DFT results

crystal  case  functional  remark  E_diss at 0 K [eV]
the gas-phase dissociation InMe(vinyl)⁺ → InMe + C2H3⁺  -  ωB97M-V//ωB97X-D3(BJ)  not checked against measurements  4.02
the gas-phase dissociation InF(NH2)2⁺ → In(NH2)2 + F⁺  -  ωB97M-V//ωB97X-D3(BJ)  not checked against measurements  13.29
the gas-phase dissociation SnFBr2⁺ → SnBr2⁺ + F  -  ωB97M-V//ωB97X-D3(BJ)  not checked against measurements  3.79
cleavage of free Zr(SiH3)Cl3⁺ into ZrCl3 and SiH3 with the charge remaining on ZrCl3  -  ωB97M-V//ωB97X-D3(BJ)  not checked against measurements  1.27
splitting of a free, rearranged GeOBr⁺ ion into neutral GeBr and a singly charged oxygen cation  -  ωB97M-V//ωB97X-D3(BJ)  not checked against measurements  9.04
gas-phase dissociation TaCl4(SMe)⁺ → TaCl4 + SMe⁺  -  ωB97M-V//ωB97X-D3(BJ)  not checked against measurements  3.03
cleavage of free SiH2(OH)2⁺ into SiH2(OH) and OH with the charge remaining on SiH2(OH)  -  ωB97M-V//ωB97X-D3(BJ)  not checked against measurements  2.23
gas-phase dissociation InCl2(OPh)⁻ → InCl2 + OPh⁻  -  ωB97M-V//ωB97X-D3(BJ)  not checked against measurements  2.51
breakup of the loosely bound anionic complex GaCl3(AsH3)⁻ into free Cl⁻ and neutral GaCl2(AsH3) in vacuum  -  ωB97M-V//ωB97X-D3(BJ)  not checked against measurements  2.29
the gas-phase dissociation GeMe3(OH)⁺ → GeMe3⁺ + OH  -  ωB97M-V//ωB97X-D3(BJ)  not checked against measurements  1.62
the gas-phase dissociation ZnCl2(C2H4)⁻ → ZnCl(C2H4) + Cl⁻  -  ωB97M-V//ωB97X-D3(BJ)  not checked against measurements  1.95
the gas-phase dissociation ZnMe(NSi2H6)⁺ → Zn(NSi2H6) + CH3⁺  -  ωB97M-V//ωB97X-D3(BJ)  not checked against measurements  4.30
gas-phase dissociation ZnEt2(NCMe)⁺ → ZnEt2⁺ + MeCN  NCMe: acetonitrile  ωB97M-V//ωB97X-D3(BJ)  not checked against measurements  1.37
gas-phase dissociation Ta(NEt)F3⁻ → Ta(NEt)F2⁻ + F  -  ωB97M-V//ωB97X-D3(BJ)  not checked against measurements  5.72
gas-phase dissociation Hf(MeCp)(NMe2)2⁻ → Hf(NMe2)2 + MeCp⁻  -  ωB97M-V//ωB97X-D3(BJ)  not checked against measurements; more diffuse functions might bind the anion more  2.53
loss of Cl⁻ from gaseous SiClBr⁻ to give SiBr  -  ωB97M-V//ωB97X-D3(BJ)  not checked against measurements  2.12